Calculated properties

We ran SevenNet-l3i5 (machine-learned potential) on Pd5Au4Ag2 in P-1, triclinic and found that its volume is 16.8 Å³/atom. When MgSiPAs in I212121, orthorhombic is calculated with DFT (r2SCAN), the volume is 22.0 Å³/atom.